DFT results

PBE+D3(BJ) gives Al2Se2ClBr (Pmm2) (+1.2% biaxial strain in the (001) plane) a lowest optical phonon at the zone centre (negative if imaginary) of 68.37 cm⁻¹, a mean electronic relative permittivity of 5.633 and a long-wavelength refractive index (mean over directions) of 2.373.